Calculated properties

interstitial H near the interface of pseudomorphic In0.5Ga0.5As on InP(001), 8.9 Å into the In0.5Ga0.5As from interface 1, bonded to 1 As at charge +1, bonded to 1 Ga at charge -1; HISS (remark: one site in one model; a metastable level in HSE06; the same calculation in HSE06 missed its lab check); thermodynamic charge transition level ε(0/-1) referenced to the In0.5Ga0.5As valence band maximum: 0.64 eV
O vacancy with added Cl near the interface of Al2O3 on In0.5Ga0.5As(001) terminated by As, 1.0 Å from the upper As-terminated (001) face of In0.5Ga0.5As, interface 1, into amorphous Al2O3; TASK (remark: one site in one model; one charge is only metastable; the same calculation in HSE06 missed its lab check); thermodynamic charge transition level ε(+1/0) referenced to the In0.5Ga0.5As valence band maximum: 0.90 eV
As vacancy near the interface of In0.5Al0.5As strained in-plane to the In0.5Ga0.5As(001) lattice, 0.7 Å into the In0.5Ga0.5As from interface 1, at a site bonded to 1 Al + 1 Ga + 2 In; HSE06 (remark: one site in one model; one charge is only metastable; this method missed its lab check); thermodynamic charge transition level ε(+3/+2) referenced to the In0.5Ga0.5As valence band maximum: -0.01 eV; thermodynamic transition level (+3/+2), energy below the conduction band edge of In0.5Ga0.5As: 0.53 eV; thermodynamic charge transition level ε(+3/+2) referenced to the In0.5Al0.5As valence band maximum: 0.21 eV; thermodynamic transition level (+3/+2), energy below the conduction band edge of In0.5Al0.5As: 1.12 eV; thermodynamic charge transition level ε(+3/+1) referenced to the In0.5Ga0.5As valence band maximum: -0.30 eV; thermodynamic transition level (+3/+1), energy below the conduction band edge of In0.5Ga0.5As: 0.81 eV